Simulation summary

- IrCp(CO) adsorbed on Al/Ir-terminated IrAl(110): rev-vdW-DF2 shortest interfacial Ir–Al bond, adsorbate Ir to surface Al 2.49 Å, shortest iridium-iridium bond from adsorbate to surface 2.81 Å, shortest interfacial C–Ir bond, adsorbate C to surface Ir 1.99 Å, length of the longest Ir-C bond within the adsorbed species 2.30 Å, longest C–C bond in the adsorbed species 1.45 Å, intra-adsorbate C–O bond length 1.19 Å